Calculated properties

r2SCAN gives a rhombohedral NaAsF6(0001) slab (terminated by half a layer of Na over 3 F) a surface energy σ of 0.28 J m⁻². r2SCAN gives a MgGeF6(10-11) slab (space group R-3, #148) (terminated by half a layer of Mg over F) a surface energy σ of 0.85 J m⁻². r2SCAN predicts that a LaNiGa(100) slab (space group P2_1/c, #14) (terminated by La over Ga) has a surface energy σ of 0.97 J m⁻². r2SCAN gives a La2SnO5(001) slab (space group Pnma, #62) (terminated by O over O and Sn) a surface energy σ of 1.23 J m⁻². r2SCAN gives an A15 Nb3Pt(110) slab (space group Pm-3n, #223) (terminated by half a layer of Nb over Nb and Pt) a surface energy σ of 2.73 J m⁻². r2SCAN predicts that a Co3Ge2(01-12) slab (space group R-3m, #166) (terminated by Co over Ge) has a surface energy σ of 1.43 J m⁻². r2SCAN predicts that the (10-10) surface of CaGe2 (space group P63mc) (ending in half a plane of Ge over CaGe) has a surface energy σ of 0.77 J m⁻². r2SCAN gives a MgCu2-type CaAl2(111) slab (terminated by half a layer of Al over Ca) a surface energy σ of 1.01 J m⁻². r2SCAN+rVV10 gives a Ba2Sb2O2Se3(31-1) slab (space group C2/m, #12) (terminated by O over Se) a surface energy σ of 0.43 J m⁻². r2SCAN gives a triclinic Ag2Mo2O7(010) slab (terminated by O over O and Ag) a surface energy σ of 0.32 J m⁻². r2SCAN predicts that a HfGe(110) slab (space group Fm-3m, #225) (terminated by half a layer of HfGe over HfGe) has a surface energy σ of 1.64 J m⁻². r2SCAN predicts that a LaRh2Bi2(100) slab (space group P2_1/m, #11) (terminated by Bi over RhBi) has a surface energy σ of 0.65 J m⁻². r2SCAN predicts that the (100) surface of CaPdBN (space group P4/nmm) (ending in CaPdBN over CaPdBN) has a surface energy σ of 1.33 J m⁻². r2SCAN+rVV10 gives a C3H4KN7O(100) slab (space group P2_1, #4) (terminated by 2 H over CN (out of CH2N), half a layer of N4O2, C, 2 H (out of CH2N) and C) a surface energy σ of 0.26 J m⁻². r2SCAN predicts that the (100) surface of CuPSe (space group Pnma) (ending in Se over Cu) has a surface energy σ of 0.38 J m⁻². r2SCAN gives a BaSc4Si5O17(100) slab (space group P2_1/m, #11) (terminated by 2 O over Sc2O7) a surface energy σ of 1.07 J m⁻². r2SCAN gives the (001) surface of TaCo2B (space group P21/c) (ending in Ta over B) a surface energy σ of 3.72 J m⁻². r2SCAN predicts that a hexagonal Ni2P(10-10) slab (terminated by Ni over P, Ni and Ni2P) has a surface energy σ of 1.31 J m⁻². r2SCAN gives an Y6AsO12(21-34) slab (space group R-3, #148) (terminated by Y6AsO12 over Y6AsO12) a surface energy σ of 1.09 J m⁻². r2SCAN gives the (100) surface of Na2Mg2FeH8 (space group Pbam) (ending in 2 H over H) a surface energy σ of 0.61 J m⁻². r2SCAN predicts that a TmCoSn(100) slab (space group Pnma, #62) (terminated by Tm over Co) has a surface energy σ of 1.46 J m⁻². r2SCAN predicts that a Sc4Mg3Hf(104) slab (space group P4/mmm, #123) (terminated by Sc4Mg3Hf over Sc4Mg3Hf) has a surface energy σ of 1.27 J m⁻². r2SCAN gives an alpha-LaSc3(BO3)4(11-1) slab (terminated by 3 O over ScO) a surface energy σ of 0.89 J m⁻². r2SCAN predicts that a SrPt2(100) slab (space group Fd-3m, #227) (terminated by half a layer of Sr over 2 Pt) has a surface energy σ of 1.19 J m⁻². r2SCAN predicts that a Sr2RuRhSi2(001) slab (space group P-4m2, #115) (terminated by Sr over Si) has a surface energy σ of 0.28 J m⁻². r2SCAN+U+rVV10 predicts that the (10-1) surface of MnSO3·3H2O (space group P21/c) (ending in H (out of OH) over OH, OH, S, O (out of OH), H, O, Mn, OH2, O, O, OH2, Mn, O, H, OH, S, OH, OH, OH, OH, S, OH and H) has a surface energy σ of 0.54 J m⁻². r2SCAN+rVV10 predicts that the (101) surface of BaZnS2 (space group Pnma) (ending in Ba over Zn) has a surface energy σ of 0.62 J m⁻². r2SCAN predicts that a Hf2S(10-10) slab (space group P-3m1, #164) (terminated by half a layer of S over Hf) has a surface energy σ of 1.88 J m⁻². r2SCAN+rVV10 gives the (110) surface of LiBa2N (space group P42/nmc) (ending in Ba over N) a surface energy σ of 0.30 J m⁻². r2SCAN gives an AgF(10-10) slab (space group P6_3/mmc, #194) (terminated by Ag over 2 F) a surface energy σ of 0.45 J m⁻². r2SCAN+rVV10 gives a CsCd4As3(101) slab (space group P4/mmm, #123) (terminated by half a layer of Cs over Cd) a surface energy σ of 0.54 J m⁻². r2SCAN gives the (20-1) surface of Cu2TiS3 (space group C2/m) (ending in S over S and Ti) a surface energy σ of 0.20 J m⁻².